Computed values

1. gas-phase negative ion formation via e⁻ + C2H → CH + C⁻, parent molecule: ethynyl radical: PBE0-D3(BJ)//ωB97X-D3(BJ) (remark: not checked against measurements) thermochemical threshold Eth(0 K) 6.32 eV
2. reaction GeH2Cl2(g) + e⁻ → GeHCl2⁻(g) + H(g): B2GP-PLYP-D3(BJ)//ωB97X-D3(BJ) (remark: not checked against measurements) thermochemical threshold Eth(0 K) 0.38 eV
3. the gas-phase ion-pair formation e⁻ + Li(allyl) → Li⁺ + allyl⁻ + e⁻: B2GP-PLYP-D3(BJ)//ωB97X-D3(BJ) (remark: not checked against measurements) thermochemical threshold Eth(0 K) 7.12 eV
4. SiH(OH)⁻ + OH channel of dissociative attachment to SiH(OH)2 in the gas phase: B2GP-PLYP-D3(BJ)//ωB97X-D3(BJ) (remark: not checked against measurements) thermochemical threshold Eth(0 K) 3.71 eV
5. process GeBrI2(g) + e⁻ → GeI2(g) + Br⁺(g) + 2e⁻: B2GP-PLYP-D3(BJ)//ωB97X-D3(BJ) (remark: not checked against measurements) thermochemical threshold Eth(0 K) 13.35 eV
6. the gas-phase ion-pair formation e⁻ + InH2(NEt2) → InH2⁻ + NEt2⁺ (rearranged) + e⁻: r2SCAN-D4//ωB97X-D3(BJ) (remark: not checked against measurements) thermochemical threshold Eth(0 K) 6.36 eV
7. gas-phase dissociative ionization e⁻ + SiH(OMe)2 → Si(OMe)2 + H⁺ + 2 e⁻: r2SCAN-D4//ωB97X-D3(BJ) (remark: not checked against measurements) thermochemical threshold Eth(0 K) 15.53 eV
8. ionizing collision of an electron with a free HfH molecule yielding Hf + H⁺ + 2e: ωB97M-V//ωB97X-D3(BJ) (remark: not checked against measurements; an atom's spin-orbit lowering may be too small) thermochemical threshold Eth(0 K) 16.21 eV
9. the gas-phase dissociative electron attachment e⁻ + Ge(NH2) → Ge⁻ + NH2: PBE0-D3(BJ)//ωB97X-D3(BJ) (remark: not checked against measurements) thermochemical threshold Eth(0 K) 2.29 eV
10. gas-phase ion-pair process e⁻ + CrO2(OH) → CrO2⁺ + OH⁻ + e⁻: CCSD(T)//ωB97X-D3(BJ) (remark: not checked against measurements; some of this molecule's thresholds have a large triples correction; spin-contaminated) thermochemical threshold Eth(0 K) 11.82 eV
11. As⁻ formation from gaseous As(OH) by electron attachment with loss of neutral OH: B2GP-PLYP-D3(BJ)//ωB97X-D3(BJ) (remark: not checked against measurements) thermochemical threshold Eth(0 K) 2.48 eV
12. the gas-phase dissociative electron attachment e⁻ + InMe(iBu) → In(iBu) + CH3⁻: ωB97M-V//ωB97X-D3(BJ) (remark: not checked against measurements) thermochemical threshold Eth(0 K) 1.13 eV
13. gas-phase ion-pair formation e⁻ + AlMe(iPr) → Al(iPr)⁺ + CH3⁻ + e⁻: ωB97M-V//ωB97X-D3(BJ) (remark: not checked against measurements) thermochemical threshold Eth(0 K) 8.89 eV
14. gas-phase dissociative electron attachment e⁻ + Si(CH2tBu)F3 → Si(CH2tBu)F2 + F⁻: ωB97M-V//ωB97X-D3(BJ) (remark: not checked against measurements) thermochemical threshold Eth(0 K) 3.71 eV
15. gas-phase electron-impact dissociative ionization e + ZrCl3(NH2) → ZrCl3⁺ + NH2 + 2e: r2SCAN-D4//ωB97X-D3(BJ) (remark: not checked against measurements) thermochemical threshold Eth(0 K) 11.89 eV
16. gas-phase DEA pathway from SiF3(OCH2CF3) to the fragment anion OCH2CF3⁻ and its neutral counterpart SiF3: PBE0-D3(BJ)//ωB97X-D3(BJ) (remark: not checked against measurements) thermochemical threshold Eth(0 K) 2.75 eV
17. electron-impact fragmentation of InH3(C2H4) gas into the anion InH3⁻ and the cation C2H4⁺: r2SCAN-D4//ωB97X-D3(BJ) (remark: not checked against measurements) thermochemical threshold Eth(0 K) 9.87 eV
18. the gas-phase dissociative electron attachment e⁻ + BCl(OMe) → BCl + OCH3⁻: B2GP-PLYP-D3(BJ)//ωB97X-D3(BJ) (remark: not checked against measurements) thermochemical threshold Eth(0 K) 2.75 eV
19. gas-phase dissociative ionization e⁻ + NiCp(allyl) → NiCp + allyl⁺ + 2 e⁻: ωB97M-V//ωB97X-D3(BJ) (remark: not checked against measurements) thermochemical threshold Eth(0 K) 10.82 eV
20. gas-phase ion-pair formation e⁻ + Fe(chd)(CO)2 → Fe(chd)(CO)⁻ + CO⁺ + e⁻, chd: 1,3-cyclohexadiene: r2SCAN-D4//ωB97X-D3(BJ) (remark: not checked against measurements; the double hybrid and the other functionals disagree; a ground state's spin is unsure) thermochemical threshold Eth(0 K) 14.67 eV
21. the gas-phase dissociative electron attachment e⁻ + NbMe5 → NbMe4⁻ + CH3: B2GP-PLYP-D3(BJ)//ωB97X-D3(BJ) (remark: not checked against measurements) thermochemical threshold Eth(0 K) 1.29 eV
22. gas-phase ion-pair process e⁻ + MoO(OH) → MoO⁺ + OH⁻ + e⁻: ωB97M-V//ωB97X-D3(BJ) (remark: not checked against measurements; a ground state's spin is unsure) thermochemical threshold Eth(0 K) 10.78 eV
23. process C2F4(g) + e⁻ → C2F3(g) + F⁺(g) + 2e⁻, parent molecule: tetrafluoroethylene: CCSD(T)//ωB97X-D3(BJ) thermochemical threshold Eth(0 K) 22.74 eV
24. gas-phase dissociative ionization e⁻ + SnCl2(NMe2) → SnCl(NMe2)⁺ + Cl + 2 e⁻: ωB97M-V//ωB97X-D3(BJ) (remark: not checked against measurements; a structure keeps a stray imaginary mode) thermochemical threshold Eth(0 K) 10.07 eV